DFT results

When La3RuTe (Pnma) is calculated with r2SCAN+rVV10 (remark: metallic, and in good metals electrons carry most of the heat), the Pugh ratio (K/G) is 1.98, the longitudinal wave speed c_L is 3.15 km/s, the transverse sound velocity is 1.73 km/s, the mean acoustic wave velocity is 1.93 km/s, the Debye temp. is 185 K and the minimum lattice thermal conductivity κ_min is 0.38 W/(m K).
When K4MnBr6 (R-3c) is calculated with r2SCAN+U+rVV10, the Pugh ratio (K/G) is 1.74, the longitudinal wave speed c_L is 3.16 km/s, the transverse sound velocity is 1.80 km/s, the mean acoustic wave velocity is 2.00 km/s, the Debye temp. is 188 K and the minimum lattice thermal conductivity κ_min is 0.38 W/(m K).
We ran r2SCAN meta-GGA on La4NPd2 (C2/m) (remark: metallic, and in good metals electrons carry most of the heat) and found that its Pugh ratio (K/G) is 2.82, its longitudinal wave speed c_L is 3.54 km/s, its transverse sound velocity is 1.74 km/s, its mean acoustic wave velocity is 1.95 km/s, its Debye temp. is 198 K and its minimum lattice thermal conductivity κ_min is 0.45 W/(m K).
When CsCeS2F (P21/m) is calculated with r2SCAN+rVV10, the Pugh ratio (K/G) is 2.94, the longitudinal wave speed c_L is 3.18 km/s, the transverse sound velocity is 1.54 km/s, the mean acoustic wave velocity is 1.73 km/s, the Debye temp. is 166 K and the minimum lattice thermal conductivity κ_min is 0.36 W/(m K).
When B4BiCr3O12 (R32) is calculated with r2SCAN+U, the Pugh ratio (K/G) is 2.38, the longitudinal wave speed c_L is 7.64 km/s, the transverse sound velocity is 3.96 km/s, the mean acoustic wave velocity is 4.43 km/s, the Debye temp. is 615 K and the minimum lattice thermal conductivity κ_min is 1.9 W/(m K).
When CsDyS2 (P63/mmc) is calculated with r2SCAN+rVV10, the Pugh ratio (K/G) is 1.68, the longitudinal wave speed c_L is 4.06 km/s, the transverse sound velocity is 2.34 km/s, the mean acoustic wave velocity is 2.60 km/s, the Debye temp. is 254 K and the minimum lattice thermal conductivity κ_min is 0.52 W/(m K).
When Pd3Sc4Sn (R-3m) is calculated with r2SCAN meta-GGA (remark: metallic, and in good metals electrons carry most of the heat), the Pugh ratio (K/G) is 3.45, the longitudinal wave speed c_L is 4.71 km/s, the transverse sound velocity is 2.15 km/s, the mean acoustic wave velocity is 2.43 km/s, the Debye temp. is 271 K and the minimum lattice thermal conductivity κ_min is 0.70 W/(m K).
When CoP2O6 (cobalt(II) metaphosphate) (C2/c) is calculated with r2SCAN+U, the Pugh ratio (K/G) is 1.72, the longitudinal wave speed c_L is 6.68 km/s, the transverse sound velocity is 3.82 km/s, the mean acoustic wave velocity is 4.24 km/s, the Debye temp. is 561 K and the minimum lattice thermal conductivity κ_min is 1.6 W/(m K).
We ran r2SCAN+rVV10 on CdHg4Se5 (I-4m2) and found that its Pugh ratio (K/G) is 4.05, its longitudinal wave speed c_L is 3.02 km/s, its transverse sound velocity is 1.30 km/s, its mean acoustic wave velocity is 1.47 km/s, its Debye temp. is 143 K and its minimum lattice thermal conductivity κ_min is 0.33 W/(m K).
We ran r2SCAN meta-GGA on PtSiTi (Pnma) (remark: metallic, and in good metals electrons carry most of the heat) and found that its Pugh ratio (K/G) is 1.95, its longitudinal wave speed c_L is 5.81 km/s, its transverse sound velocity is 3.21 km/s, its mean acoustic wave velocity is 3.57 km/s, its Debye temp. is 434 K and its minimum lattice thermal conductivity κ_min is 1.1 W/(m K).
When Ag2La2Y (P4/mbm) is calculated with r2SCAN meta-GGA (remark: metallic, and in good metals electrons carry most of the heat), the Pugh ratio (K/G) is 4.18, the longitudinal wave speed c_L is 3.19 km/s, the transverse sound velocity is 1.36 km/s, the mean acoustic wave velocity is 1.54 km/s, the Debye temp. is 149 K and the minimum lattice thermal conductivity κ_min is 0.35 W/(m K).
We ran r2SCAN meta-GGA on Al2C2TiV3 (P3m1) (remark: metallic, and in good metals electrons carry most of the heat) and found that its Pugh ratio (K/G) is 1.28, its longitudinal wave speed c_L is 8.70 km/s, its transverse sound velocity is 5.38 km/s, its mean acoustic wave velocity is 5.93 km/s, its Debye temp. is 766 K and its minimum lattice thermal conductivity κ_min is 2.0 W/(m K).
When Au5Mg (C2/m) is calculated with r2SCAN meta-GGA (remark: metallic, and in good metals electrons carry most of the heat), the Pugh ratio (K/G) is 5.54, the longitudinal wave speed c_L is 3.24 km/s, the transverse sound velocity is 1.23 km/s, the mean acoustic wave velocity is 1.40 km/s, the Debye temp. is 161 K and the minimum lattice thermal conductivity κ_min is 0.47 W/(m K).
We ran r2SCAN+rVV10 on Mg3MnSe4 (Pmn21) and found that its Pugh ratio (K/G) is 3.28, its longitudinal wave speed c_L is 4.52 km/s, its transverse sound velocity is 2.11 km/s, its mean acoustic wave velocity is 2.37 km/s, its Debye temp. is 239 K and its minimum lattice thermal conductivity κ_min is 0.56 W/(m K).
When BiMn2O6P (Pnma) is calculated with r2SCAN+U, the Pugh ratio (K/G) is 2.51, the longitudinal wave speed c_L is 5.05 km/s, the transverse sound velocity is 2.58 km/s, the mean acoustic wave velocity is 2.89 km/s, the Debye temp. is 363 K and the minimum lattice thermal conductivity κ_min is 1.0 W/(m K).
We ran r2SCAN+rVV10 on AuBa2Se (Pmmn) (remark: metallic, and in good metals electrons carry most of the heat) and found that its Pugh ratio (K/G) is 2.16, its longitudinal wave speed c_L is 2.96 km/s, its transverse sound velocity is 1.59 km/s, its mean acoustic wave velocity is 1.77 km/s, its Debye temp. is 160 K and its minimum lattice thermal conductivity κ_min is 0.31 W/(m K).